Simulation summary

orthorhombic tridymite (SiO2) (C2221), (110) surface, 13.2 Å film / PBE+D3 (remark: doubtful: it includes the strain energy of another functional's geometry) / γ_surf 1.87 J/m^2; vs experiment: SiO2 (amorphous): mean surface energy = 0.259 J/m² (296 K, surface enthalpy, dried precipitated silica gel, heat of solution calorimetry)
Pd (Fd-3m), (001) surface, 8.4 Å film / GGA-PBEsol / γ_surf 1.78 J/m^2; vs experiment: Pd (fcc, Fm-3m): mean surface energy = 2.1 J/m²
elemental ruthenium (Ru), (10-10) face, t_film = 7.0 Å / EAM (force field) / γ_surf 2.93 J/m^2
NiFe (P-6m2), (11-20) surface, 8.6 Å film / optB88-vdW (remark: doubtful: it includes the strain energy of another functional's geometry) / γ_surf 2.68 J/m^2
PtSiZr (F-43m), (1 1 0) face, t_film = 4.3 Å / rSCAN (remark: doubtful: it includes the strain energy of another functional's geometry) / γ_surf 2.02 J/m^2
indium mononitride (InN) (F-43m), (1 1 0) face, t_film = 5.3 Å / GGA-PBE / γ_surf 1.30 J/m^2
gallium orthoniobate (GaNbO4) (C2/m), (1 1 0) face, t_film = 3.6 Å / r2SCAN meta-GGA (remark: doubtful: it includes the strain energy of another functional's geometry) / γ_surf 0.78 J/m^2
rutile GeO2 (P42/mnm), (100) surface, 6.6 Å film / RPBE (remark: doubtful: it includes the strain energy of another functional's geometry) / γ_surf 0.44 J/m^2